DFT results

Crystal  Case  Theory  Remark  Initial-state zinc 1s core-electron binding energy minus its mean value in the film without defects [eV]  Zn 1s BE shift (initial state only, same atom, defective minus pristine) [eV]
amorphous GaZnO_x (Ga/Zn = 1/5)  Zn atom (bonded to 4 O; 3.51 Å from the defect) at an O vacancy (charge +2; the missing O was bonded to 1 Ga and 2 Zn; nearest metals Zn at 1.8 Å, Zn at 1.8 Å, Ga at 2.9 Å, Zn at 3.1 Å and Zn at 3.5 Å)  r²SCAN  not checked against measurements; a learned potential made the glass; without the cell's charged background, about 0.2 eV higher per unit of positive charge; with the core hole its sign may differ  -0.40  0.01
amorphous InZnO_x (In/Zn = 1/5)  Zn atom (bonded to 4 O; 3.96 Å from the defect) at an O vacancy (charge +2; the missing O was bonded to 3 In and 1 Zn; nearest metals In at 2.3 Å, In at 2.4 Å, In at 2.7 Å, Zn at 2.8 Å and Zn at 3.2 Å)  r²SCAN  not checked against measurements; a learned potential made the glass; without the cell's charged background, about 0.2 eV higher per unit of positive charge; with the core hole its sign may differ  0.14  -0.04